Computed values

## one aluminum atom replacing a host atom in the outermost atomic plane of the stepped (211) face of rhodium
rev-vdW-DF2 results
z(Al) − z(top atoms of clean surface): -0.03 Å
off-site displacement of Al: 0.04 Å
shortest Al–Rh distance: 2.58 Å
Bader net atomic charge Q(Al): 1.43 e
largest shift in a host atom's position: 0.03 Å

## Al_Nb defect 3.3 Å beneath the Si-terminated (10-12) surface of NbSi2
rev-vdW-DF2 results
z(Al) − z(top atoms of clean surface): -3.34 Å
off-site displacement of Al: 0.08 Å
shortest Al–Si distance: 2.58 Å
shortest Al–Nb distance: 3.13 Å
Bader net atomic charge Q(Al): 1.53 e
largest shift in a host atom's position: 0.13 Å

## Al_Mo in MoSi2(10-11) (hexagonal, Si termination, site depth 1.7 Å), Al does not stay on-site when relaxed
rev-vdW-DF2 results
z(Al) − z(top atoms of clean surface): -0.04 Å
off-site displacement of Al: 1.83 Å
shortest Al–Si distance: 2.46 Å
shortest Al–Mo distance: 2.72 Å
Bader net atomic charge Q(Al): 1.31 e
largest shift in a host atom's position: 0.34 Å

## Al in place of one Ru atom 0.8 Å below the stepped Ru(10-15) surface
rev-vdW-DF2 results
z(Al) − z(top atoms of clean surface): -0.58 Å
off-site displacement of Al: 0.23 Å
shortest Al–Ru distance: 2.65 Å
Bader net atomic charge Q(Al): 1.52 e
largest shift in a host atom's position: 0.05 Å

## Ru/Si-terminated RuSi(110) (CsCl structure) with one Si atom at a depth of 4.2 Å replaced by Al
rev-vdW-DF2 results
z(Al) − z(top atoms of clean surface): -4.22 Å
off-site displacement of Al: 0.01 Å
shortest Al–Ru distance: 2.54 Å
shortest Al–Si distance: 2.90 Å
Bader net atomic charge Q(Al): 2.03 e
largest shift in a host atom's position: 0.05 Å